DFT results

## first intermediate in the aqueous cleavage of the Si-O bond of Si(NHSiH3)2(OH)-OSiH3 (a cluster model of silicon oxynitride) by H3PO4, 3 further explicit waters, etchant at 1 mol/L, associative path; at this point: adduct
B3LYP-D4/C-PCM results
Si-O bond distance (bond to the leaving group): 1.680 Å